Calculated properties

Compound  Symmetry  Case  Functional  Remark  Result
polar orthorhombic (Pca21) ZrO2  -  (011) film at -3% biaxial strain, single domain, axis 1 the long one and 3 along the polarization as counted from fluorite  r2SCAN+rVV10  not checked against measurements  piezoelectric coefficient e33 -2.23 C/m2; piezoelectric coefficient e31 -0.85 C/m2; piezoelectric coefficient e32 -1.75 C/m2; piezoelectric coefficient e15 0.01 C/m2; piezoelectric coefficient e24 0.96 C/m2
H/Si(110)  -  reaction H* + H* → H2(g) (recombinative desorption) at two top atoms that surface each other across a trough (Si-H and Ge-H), 1.25 nm² simulation cell  rev-vdW-DF2//r2SCAN+rVV10  not checked against measurements  reaction energy to the separated products 1.91 eV; energy change of reaction up to the adsorbed products 1.88 eV; energy cost of desorbing the gaseous product from the surface 0.03 eV
SiI3CH2CHCH2* dissociation to SiI2CH2CHCH2* + I* on the NiSi(111) surface exposing both Ni and Si  -  -  rev-vdW-DF2  -  Si-I separation at the saddle point for the dissociating bond 2.77 Å; modulus of the imaginary harmonic frequency of the transition structure on a rigid slab 56 1/cm; net atomic Bader charges summed over the adsorbate in the transition state -1.28 e; ZPE correction to the forward barrier -0.03 eV
H2 adsorbed on Ru(0001) precovered with 2.5 chd per nm²  -  1.59 nm² cell, chd: 1,3-cyclohexadiene  RPBE//rev-vdW-DF2  a rough estimate, and no saddle  barrier to passage of the molecule through the surface layer, measured from the gas phase 0.47 eV
clean (100)-oriented TiN surface  -  surface Ti atom (bonded to 5 N and H, and to C of the adsorbate; 0.1 Å below the adsorbate-free surface's top heavy atom) beside intact adsorbed GaEt3, areal coverage of 0.86 per square nanometer  RPBE ΔSCF on r2SCAN+rVV10 geometries  its lab check passed, but had no case like this; its calibration, in a metal, may not carry over  BE(Ti 2p3/2) relative to the Fermi edge with single-line experimental calibration 454.81 eV
reactant complex of the gas-phase reaction Al(CH3CH(CH3)O)(CH3)2 + Si(OH)(OSiH3)3 → Al(OSi(OSiH3)3)(CH3CH(CH3)O)(CH3) + CH4  -  singlet; second reactant: a molecular model of a lone silanol; surface modeled: silica  r2SCAN-D4//ωB97X-D3(BJ)  not checked against measurements  ΔH(298 K) relative to separated reactants -94.5 kJ/mol
gaseous [(InCl3)2]⁺  -  doublet, cation of: indium trichloride dimer  ωB97X-D3(BJ)  -  Hirshfeld net atomic charge on each indium 0.63 e; Hirshfeld q_min(Cl) -0.12 e; most positive chlorine Hirshfeld atomic charge 0.04 e; Hirshfeld atomic spin population of each In 0.01; lowest Hirshfeld spin population among the chlorine atoms 0.00; maximum Hirshfeld N_α − N_β on one Cl atom 0.49
bulk ZrF4  C2/c  etch reaction ZrF4(s) + C2H6(g) → ZrF3(C2H5)(g) + HF(g)  rev-vdW-DF2//r2SCAN+rVV10  only r2SCAN+rVV10 has a lab check's verdict  overall reaction energy per atom removed 4.27 eV